Simulation summary

HSE06 gives W on Hf's site next to a vacancy of Hf in HfZrO4 [Pc] (an ordered alloy, in its lowest form at each charge) (remark: the supercell may bias an open shell's anisotropy; not checked against measurements) an E_f(strained) − E_f(unstrained) for q = -3 at EF = E_VBM, hydrostatic ΔV/V0 = -1.5% of 99 meV, a strain-induced shift in formation energy under -2% in-plane biaxial strain on (001), q = -3, EF = E_VBM of -53 meV and a formation energy relative to the unstrained crystal at -1% strain under [100] uniaxial stress, charge -3, Fermi energy at the valence band edge of -53 meV. HSE06 gives interstitial H paired with interstitial H in ferroelectric orthorhombic HfO₂ (ground-state structure at each charge state q) (remark: the pair may not be bound; not checked against measurements) an E_f(strained) − E_f(unstrained) for q = +2 at EF = E_VBM, hydrostatic ΔV/V0 = -1.5% of 79 meV, an E_f(strained) − E_f(unstrained) for q = +2 at EF = E_VBM, hydrostatic ΔV/V0 = +1.5% of -88 meV, a strain-induced shift in formation energy under -2% in-plane biaxial strain on (001), q = +2, EF = E_VBM of 179 meV, a strain-induced shift in formation energy under +2% in-plane biaxial strain on (001), q = +2, EF = E_VBM of -146 meV, a formation energy relative to the unstrained crystal at -1% strain under [100] uniaxial stress, charge +2, Fermi energy at the valence band edge of 72 meV and a formation energy relative to the unstrained crystal at +1% strain under [100] uniaxial stress, charge +2, Fermi energy at the valence band edge of -68 meV. HSE06 predicts that substitutional Ti on the La site in A-type La₂O₃ (ground-state structure at each charge state q) (remark: the supercell may bias an open shell's anisotropy; not checked against measurements) has a hydrostatic strain-induced shift in formation energy for charge state q = 0 at ΔV/V = -1.5% of -44 meV, a hydrostatic strain-induced shift in formation energy for charge state q = 0 at ΔV/V = +1.5% of 25 meV, a formation energy at -2% (001) biaxial strain relative to the unstrained crystal, q = 0 of -322 meV, a formation energy at +2% (001) biaxial strain relative to the unstrained crystal, q = 0 of 224 meV, a formation enthalpy change of the defect in charge state 0 with uniaxial loading along [100] to -1% strain, preferred orientation of -31 meV and a formation enthalpy change of the defect in charge state 0 with uniaxial loading along [100] to +1% strain, preferred orientation of 12 meV. HSE06 predicts that interstitial H paired with an In vacancy defect in CuAu-I ordered In₀.₅Ga₀.₅As (ordered alloy, lowest-energy configuration for each charge state) (remark: not checked against measurements) has a hydrostatic strain-induced shift in formation energy for charge state q = 0 at ΔV/V = -1.5% of -145 meV, a hydrostatic strain-induced shift in formation energy for charge state q = 0 at ΔV/V = +1.5% of 122 meV, a formation energy at -2% (001) biaxial strain relative to the unstrained crystal, q = 0 of -523 meV, an E_form(ε = -1%) − E_form(ε = 0), uniaxial σ ∥ [100] in tetragonal indexing, q = 0, lowest-energy orientation of -212 meV and an E_form(ε = +1%) − E_form(ε = 0), uniaxial σ ∥ [100] in tetragonal indexing, q = 0, lowest-energy orientation of 19 meV. HSE06 gives substitutional C on the Si site paired with substitutional B on the Si site in β-Si₃N₄ (ground-state structure at each charge state q) (remark: the supercell may bias an open shell's anisotropy; not checked against measurements) an E_f(strained) − E_f(unstrained) for q = +1 at EF = E_VBM, hydrostatic ΔV/V0 = -1.5% of -259 meV, an E_f(strained) − E_f(unstrained) for q = +1 at EF = E_VBM, hydrostatic ΔV/V0 = +1.5% of 240 meV, a strain-induced shift in formation energy under -2% in-plane biaxial strain on (001), q = +1, EF = E_VBM of -180 meV, a strain-induced shift in formation energy under +2% in-plane biaxial strain on (001), q = +1, EF = E_VBM of 14 meV, a formation energy at -1% strain under [100] uniaxial stress relative to the unstrained crystal, charge state +1, energetically most favourable orientation, Fermi level at the valence band maximum of -93 meV and a formation energy at +1% strain under [100] uniaxial stress relative to the unstrained crystal, charge state +1, energetically most favourable orientation, Fermi level at the valence band maximum of -41 meV. HSE06 predicts that substitutional Ag on the Mg site in MgO (ground-state structure at each charge state q) (remark: not checked against measurements) has an E_f(strained) − E_f(unstrained) for q = -1 at EF = E_VBM, hydrostatic ΔV/V0 = -1.5% of 190 meV, an E_f(strained) − E_f(unstrained) for q = -1 at EF = E_VBM, hydrostatic ΔV/V0 = +1.5% of -184 meV, a strain-induced change in formation energy of the defect in charge state -1 with the Fermi level at the valence band maximum, most favourable orientation, (001) biaxial strain of -2% of 304 meV, a strain-induced change in formation energy of the defect in charge state -1 with the Fermi level at the valence band maximum, most favourable orientation, (001) biaxial strain of +2% of -354 meV, a formation energy at -1% strain under [110] uniaxial stress relative to the unstrained crystal, charge state -1, energetically most favourable orientation, Fermi level at the valence band maximum of 47 meV and a formation energy at +1% strain under [110] uniaxial stress relative to the unstrained crystal, charge state -1, energetically most favourable orientation, Fermi level at the valence band maximum of -127 meV. PBEsol predicts that a vacancy of N in rock-salt TiN [Fm-3m] (remark: not checked against measurements) has a ΔEf at a hydrostatic volume change ΔV/V0 = -1.5% of -14 meV, a ΔEf at a hydrostatic volume change ΔV/V0 = +1.5% of 5 meV, a strain-induced change in formation energy, (001) biaxial strain of -2% of -63 meV, a strain-induced change in formation energy, (001) biaxial strain of +2% of -16 meV, a change in defect formation energy at -1% strain under uniaxial stress along [100] of -8 meV and a change in defect formation energy at +1% strain under uniaxial stress along [100] of 1 meV. HSE06 predicts that interstitial F paired with substitutional W on the In site in InGaZnO₄ [P2/m, no. 10] (ordered cation sublattice, most stable configuration taken separately for each charge state) (remark: the supercell may bias an open shell's anisotropy; not checked against measurements) has an E_f(strained) − E_f(unstrained) for q = +1 at EF = E_VBM, hydrostatic ΔV/V0 = -1.5% of 130 meV, an E_f(strained) − E_f(unstrained) for q = +1 at EF = E_VBM, hydrostatic ΔV/V0 = +1.5% of -131 meV, a strain-induced shift in formation energy under -2% in-plane biaxial strain on (001), q = +1, EF = E_VBM of -25 meV, a strain-induced shift in formation energy under +2% in-plane biaxial strain on (001), q = +1, EF = E_VBM of 76 meV, a formation energy relative to the unstrained crystal at -1% strain under [100] uniaxial stress, charge +1, Fermi energy at the valence band edge of 8 meV and a formation energy relative to the unstrained crystal at +1% strain under [100] uniaxial stress, charge +1, Fermi energy at the valence band edge of -7 meV.